Simulation summary

Within r2SCAN meta-GGA, a Ga atom (bonded to 4 O; 2.47 Å from the defect) at interstitial H (charge +1; as a hydroxyl; nearest metals Ga at 2.5 Å, Ga at 2.7 Å, In at 2.8 Å, Ga at 3.3 Å and Ga at 3.9 Å) in amorphous InGaZnO4 of low density (4.75 g/cm³) (remark: not checked against measurements; a learned potential made the glass; includes a lasting rearrangement of the glass; without the cell's charged background, about 0.2 eV higher per unit of positive charge; with the core hole its sign may differ) is found to have an initial-state gallium 1s core-electron binding energy minus its mean value in the film without defects of 0.30 eV and a change in the atom's initial-state Ga 1s binding energy on introducing the defect of 0.07 eV.